[r²SCAN] Ga2O3 in the amorphous state, Ga atom (bonded to 5 O; to 4 O without the defect; 3.64 Å from the defect) at an O vacancy holding one H (charge -1; as H on metal; the missing O was bonded to 3 Ga; nearest metals Ga at 1.4 Å, Ga at 1.5 Å, Ga at 2.6 Å, Ga at 2.8 Å and Ga at 3.4 Å) (remark: not checked against measurements; a learned potential made the glass; the structure isn't a minimum in HSE06; metals trap two of the electrons; without the cell's charged background, about 0.2 eV higher per unit of positive charge; with the core hole its sign may differ): initial-state Ga 1s core-level binding energy shift relative to the Ga average in the defect-free film = -0.47 eV, Ga 1s BE shift (initial state only, same atom, defective minus pristine) = -0.32 eV
[r²SCAN] non-crystalline Ga-Zn oxide of metal composition Ga:Zn = 5:1, Ga atom (bonded to 4 O; 3.61 Å from the defect) at an O vacancy holding one H (charge -1; as H on metal; the missing O was bonded to 3 Ga; nearest metals Ga at 1.6 Å, Ga at 2.1 Å, Ga at 2.2 Å, Zn at 3.2 Å and Ga at 3.6 Å) (remark: not checked against measurements; a learned potential made the glass; metals trap two of the electrons; without the cell's charged background, about 0.2 eV higher per unit of positive charge; with the core hole its sign may differ): initial-state Ga 1s core-level binding energy shift relative to the Ga average in the defect-free film = 0.12 eV, Ga 1s BE shift (initial state only, same atom, defective minus pristine) = -0.14 eV
[r²SCAN] non-crystalline Ga-Zn oxide of metal composition Ga:Zn = 2:1, Ga atom (bonded to 4 O; 3.42 Å from the defect) at an O vacancy holding one H (charge +1; as H on metal; the missing O was bonded to 2 Ga and 1 Zn; nearest metals Ga at 2.1 Å, Zn at 2.4 Å, Ga at 2.5 Å, Ga at 2.6 Å and Zn at 3.2 Å) (remark: not checked against measurements; a learned potential made the glass; without the cell's charged background, about 0.2 eV higher per unit of positive charge; with the core hole its sign may differ): initial-state Ga 1s core-level binding energy shift relative to the Ga average in the defect-free film = 0.20 eV, Ga 1s BE shift (initial state only, same atom, defective minus pristine) = 0.08 eV
[r²SCAN] non-crystalline In-Ga oxide of metal composition In:Ga = 1:5, Ga atom (bonded to 4 O; 3.37 Å from the defect) at an O vacancy holding two H (charge 0; as two H on metals; the missing O was bonded to 1 In and 2 Ga; nearest metals Ga at 1.6 Å, Ga at 2.1 Å, In at 2.4 Å, Ga at 3.2 Å and Ga at 3.6 Å) (remark: not checked against measurements; a learned potential made the glass; with the core hole its sign may differ): initial-state Ga 1s core-level binding energy shift relative to the Ga average in the defect-free film = -0.18 eV, Ga 1s BE shift (initial state only, same atom, defective minus pristine) = -0.06 eV